DFT results

Crystal & Space group & Case & Theory & Result \\
\hline
LiCuVO4 & Imma & - & r2SCAN meta-GGA & density 4.34 g/cm³; energy above competing phases 3 meV/atom; cohesive energy 5.10 eV/atom \\
orthorhombic TlHgF3 & Pnma & nonmagnetic calculation & r2SCAN+rVV10 & density 9.26 g/cm³; cohesive energy 2.90 eV/atom \\
tetragonal U2Os2C & P4/mmm & nonmagnetic calculation & r2SCAN meta-GGA & density 17.41 g/cm³; cohesive energy 7.03 eV/atom; states at Fermi level 1.588 per eV per atom \\
orthorhombic FeOsB4 & Pmn21 & - & r2SCAN meta-GGA & density 9.87 g/cm³; energy above competing phases 120 meV/atom; cohesive energy 6.34 eV/atom \\
delafossite CoPdO2 & - & - & DFT (PBE) & density 7.77 g/cm³; energy above competing phases -76 meV/atom; cohesive energy 4.59 eV/atom; states at Fermi level 0.18 per eV per atom \\
tetragonal ordered Na0.5Li0.5LaO2 & I-4m2 & - & r2SCAN meta-GGA & density 4.77 g/cm³; energy above competing phases 76 meV/atom; cohesive energy 5.63 eV/atom \\
cubic SmIr & Pm-3m & - & r2SCAN meta-GGA & density 13.43 g/cm³; states at Fermi level 0.203 per eV per atom \\
tetragonal KGaS2 & I-42d & - & DFT (PBE) & density 2.73 g/cm³; energy above competing phases 45 meV/atom; cohesive energy 3.42 eV/atom \\